Computed values

compound & space group & system & theory & remark & result \\
\hline
zinc-blende GaAs & F-43m & F migration by the interstitial mechanism, path: the lowest for long-range travel, charge -1 & DFT-r2SCAN & this method missed its lab check & migration barrier at a hydrostatic volume change of -1.5% 1.057 eV; migration barrier at a hydrostatic volume change of +1.5% 1.044 eV; migration barrier at -2% biaxial strain in the (001) plane in the most favourable orientation 1.003 eV; migration barrier at +2% biaxial strain in the (001) plane in the most favourable orientation 0.943 eV; migration barrier at -1% strain under uniaxial stress along [110] in the most favourable orientation 1.027 eV; migration barrier at +1% strain under uniaxial stress along [110] in the most favourable orientation 0.987 eV \\
β-SiC & - & Co diffusing interstitially, path: the lowest for long-range travel, charge 0 & DFT-r2SCAN & not checked against measurements & migration barrier at a hydrostatic volume change of -1.5% 2.643 eV; migration barrier at a hydrostatic volume change of +1.5% 2.448 eV; migration barrier at -2% biaxial strain in the (001) plane in the most favourable orientation 2.654 eV; migration barrier at +2% biaxial strain in the (001) plane in the most favourable orientation 2.249 eV; migration barrier at -1% strain under uniaxial stress along [110] in the most favourable orientation 2.522 eV; migration barrier at +1% strain under uniaxial stress along [110] in the most favourable orientation 2.441 eV \\
Au & Fm-3m & Ru migration by the vacancy mechanism, path: the lowest for long-range travel, on Au's site, paired with a vacancy of Au & DFT-PBEsol & a rival form or path lies close; this method missed its lab check & migration barrier at a hydrostatic volume change of -1.5% 1.688 eV; migration barrier at a hydrostatic volume change of +1.5% 1.540 eV; migration barrier at +2% biaxial strain in the (111) plane in the most favourable orientation 1.597 eV; migration barrier at -1% strain under uniaxial stress along [100] in the most favourable orientation 1.588 eV; migration barrier at +1% strain under uniaxial stress along [100] in the most favourable orientation 1.546 eV \\
α-quartz GeO$_{2}$ & No. 152 & Li diffusing interstitially, path: the lowest for long-range travel along one line, charge +1 & DFT-r2SCAN & not checked against measurements & migration barrier at a hydrostatic volume change of -1.5% 0.203 eV; migration barrier at a hydrostatic volume change of +1.5% 0.196 eV; migration barrier at -2% biaxial strain in the (001) plane 0.218 eV; migration barrier at +2% biaxial strain in the (001) plane 0.182 eV; migration barrier at -1% strain under uniaxial stress along [100] in the most favourable orientation 0.183 eV; migration barrier at +1% strain under uniaxial stress along [100] in the most favourable orientation 0.188 eV \\